Computed values

With r²SCAN, we obtain for Mn2RhB2 in Cmmm, no. 65 a minimum optical phonon frequency ω_min at the Γ point (imaginary modes negative) of 195.4 cm-1.
With mBJ, we obtain for B4AsP3 in Cm, no. 8 a hole effective mass mh* harmonically averaged over directions of 0.376 m_0.
With r²SCAN, we obtain for NbCu3 in P4/mmm, no. 123 a cell volume per atom of 13.1 Å³ per atom.
Calculations on In4Se5S in Cm with RS-DDH yield a calculated VBM–CBM gap of 1.27 eV.
With PBEsol, we obtain for Mn8FeCoGa2 in P-1, no. 2 (remark: doubtful) a calculated density of 8.606 g/cm^3, an average nearest-neighbor distance ⟨dNN⟩ of 2.408 Å, an a of 4.364 Å, a b-axis length of 5.490 Å, a c-axis length of 6.139 Å and an average distance between Fe and its 12 nearest neighbours of 2.484 Å.
With LDA, we obtain for Ta2NbAsP2 in Amm2, no. 38 a D(E) averaged from about 0.2 eV below to about 0.2 eV above EF of 0.181 states/eV per atom.
With r²SCAN, we obtain for K4ZnSb2 in R-3m, no. 166 a minimum optical phonon frequency ω_min at the Γ point (imaginary modes negative) of 25.85 cm-1, a direction-averaged optical dielectric constant of 4.681 and a n_avg (long-wavelength limit, mean over directions) of 2.163.
Calculations on FrYSe2 in R-3m, no. 166 with r2SCAN+D3(BJ)-ATM yield a hole effective mass mh* harmonically averaged over directions of 0.494 m_0.